First-principles data

Calculations on CsCuS (cesium copper sulfide) in Cmcm, no. 63 with r2SCAN+rVV10 shifted to the HSE06 gap yield a calculated onset above band gap of 0.00 eV, an onset of direct absorption at 10 per μm of 2.93 eV, a direct absorption at 589 nm of 0.00 per μm and an efficiency of an ideal solar cell 0.5 μm thick by direct absorption of 10.0 %. With r2SCAN+U+rVV10 shifted to the HSE06 gap, we obtain for C14H20MnN2O14 in P-1 a calculated onset above band gap of 1.25 eV, an onset of direct absorption at 10 per μm of 3.85 eV, a direct absorption at 589 nm of 0.00 per μm and an efficiency of an ideal solar cell 0.5 μm thick by direct absorption of 1.9 %. Calculations on MnV5O12 in C2 with r2SCAN+U shifted to the HSE06 gap yield a calculated onset above band gap of 0.12 eV, an onset of direct absorption at 10 per μm of 1.17 eV, a direct absorption at 589 nm of 16 per μm and an efficiency of an ideal solar cell 0.5 μm thick by direct absorption of 27.0 %. With r2SCAN shifted to the HSE06 gap, we obtain for Zr₂FeNiSb₂ (zirconium iron nickel antimonide) in R3m, no. 160 a calculated onset above band gap of 0.32 eV, an onset of direct absorption at 10 per μm of 2.03 eV, a direct absorption at 589 nm of 23 per μm and an efficiency of an ideal solar cell 0.5 μm thick by direct absorption of 22.9 %. Calculations on CaLaON in P4/mmm, no. 123 with r2SCAN shifted to the HSE06 gap yield a calculated onset above band gap of 0.40 eV, an onset of direct absorption at 10 per μm of 2.64 eV, a direct absorption at 589 nm of 6.4 per μm and an efficiency of an ideal solar cell 0.5 μm thick by direct absorption of 21.1 %. Calculations on BaRuVO₆ (barium ruthenium vanadium oxide) in P312, no. 149 with r2SCAN shifted to the HSE06 gap yield a calculated onset above band gap of 0.05 eV, an onset of direct absorption at 10 per μm of 2.64 eV, a direct absorption at 589 nm of 0.00 per μm and an efficiency of an ideal solar cell 0.5 μm thick by direct absorption of 15.6 %. Calculations on intermetallic ScNbIr₂Bi₂ in Pmn2₁, no. 31 with r2SCAN shifted to the HSE06 gap with spin–orbit coupling yield a calculated onset above band gap of 0.16 eV, an onset of direct absorption at 10 per μm of 1.78 eV, a direct absorption at 589 nm of 28 per μm and an efficiency of an ideal solar cell 0.5 μm thick by direct absorption of 23.3 %. Calculations on Na₂Mg₂BiAs (sodium magnesium bismuth arsenide) in P4mm, no. 99 with r2SCAN shifted to the HSE06 gap with spin–orbit coupling yield a calculated onset above band gap of 0.50 eV, an onset of direct absorption at 10 per μm of 2.17 eV, a direct absorption at 589 nm of 8.7 per μm and an efficiency of an ideal solar cell 0.5 μm thick by direct absorption of 11.3 %.